Within DFT-LDA, Mo substituting for Ta (site 2 of 2) in Ta3Nb2 (C2/m) (1 in 15) is found to have a cell length a of 10.24 angstrom, a lattice parameter b of 3.245 angstrom, a cell parameter along the c axis of 7.235 angstrom, an average distance from the impurity site to the 8 nearest atoms of 2.775 angstrom and a ΔV/V (per-atom volumes) of -0.598 %.
Within DFT (PBE), CsBi (P21/c) is found to have a cell length a of 15.80 angstrom, a lattice parameter b of 7.865 angstrom and a cell parameter along the c axis of 14.77 angstrom.